Simulation summary

crystal & symmetry & method & result \\
\hline
lanthanum magnesium nitride (La2MgN) & Cmcm & r2SCAN & magnetization M 0.00 μB per atom \\
As2CrMoO6 & P-31c & r2SCAN+rVV10 & ΔE_f -1.71 eV/atom \\
Zr2N2Se & P-3m1 & r2SCAN & magnetization M 0.00 μB per atom \\
Ti2Nb3Re2Cu & P4/mmm & r2SCAN & cell volume per atom 15.9 Å³/atom \\
thallium mercury bromide (Tl2HgBr4) & Fd-3m & r2SCAN+rVV10 & cell volume per atom 37.3 Å³/atom \\
CsPb2InO6 & C2/m & r2SCAN & theoretical band-gap energy 2.00 eV \\
BC8La & C2/m & PBE & ΔE_f -0.09 eV/atom \\
Sc2Al intermetallic & P-62c & r2SCAN & ΔE_f -0.33 eV/atom \\